| Formula | Space group | System | Method | Remark | Result |
|---|---|---|---|---|---|
| LaY4Al5 | P4/mmm | (101) surface, 10.6 Å film | DFT-PBEsol | - | density of electronic states g(E) within roughly 0.2 eV on either side of the Fermi level 0.802 states/eV per atom |
| Ta2Si | I4/mcm | Pb substituting for Ta, 1 in 16 | optB86b-vdW | doubtful: it includes the strain energy of another functional's geometry | substitution energy E$_{sub}$ 3.65 eV |
| orthorhombic platinum monogermanide | - | (110)-oriented surface, film thickness 9.4 Å | DFT-r2SCAN | - | mean nearest-neighbour (NN) spacing 2.457 Å; slab thickness between the outermost nuclei 8.637 Å; smallest interatomic separation 2.395 Å |
| MgZrCo | #63 | - | MACE-MPA-0 (machine-learned potential) | doubtful: it relaxed to a cell whose proportions differ from the given one's by over 8% | VRH shear modulus G 29.18 GPa; Hill-averaged Young's modulus 76.23 GPa; Poisson's ratio (Hill) 0.306; v$_{L}$ (polycrystal) 4.509 km s⁻¹; transverse acoustic velocity v$_{T}$ in polycrystalline form 2.383 km s⁻¹; Debye temperature Θ$_{D}$ from the average sound velocity 298.3 K |
| Ba$_{2}$Ag$_{2}$SeTeF$_{2}$ | #99 | neutral H interstitial defect, 32 atoms per supercell | r²SCAN+D3(BJ)-ATM | - | net magnetic moment of the simulation cell (spin only) 1 Bohr magnetons; largest atomic spin magnetic moment 0.352 Bohr magnetons |
| Mo$_{2}$CSi | #187 | neutral missing Si atom, relative to the pure elements, supercell of 36 atoms | DFT-HSE06 | doubtful: it includes the strain energy of another functional's geometry | defect formation enthalpy ΔH$_{f}$ 1.91 eV |
| ScZrGa$_{4}$ | #44 | - | DFT-HSE06 | - | density of electronic states g(E) within roughly 0.2 eV on either side of the Fermi level 0.301 states/eV per atom |
| Zr$_{4}$RuPd | #123 | - | DFT-r2SCAN | - | density of electronic states g(E) within roughly 0.4 eV on either side of the Fermi level 0.760 states/eV per atom |